According to r2SCAN+rVV10, tetragonal Sr3SnTe4 (P4/mmm) has a Sn-site Vzz of 1.58 ×10²¹ V/m² and a Sn-site field-gradient asymmetry parameter of 0.00. At the r2SCAN+rVV10 level, rhombohedral Sc3CF3 (R-3) shows a number of electrons outside the atoms per formula unit of 0.31. According to DFT-r2SCAN, tetragonal W5MoCr4 (P4/mmm) has a μ0M of 0.027 T and a degree of spin polarisation at the Fermi energy of -28 %. At the r2SCAN+U level, MnGaAm2O6 (P21/c) shows a local magnetic moment on Mn of -3.30 μ_B and a local magnetic moment on Am of 5.41 μ_B.